GGA-PBEsol predicts that the (10-11) surface of In3Se2 (R-3m) (10.5 Å film) has a surface formation energy of 0.50 J/m^2.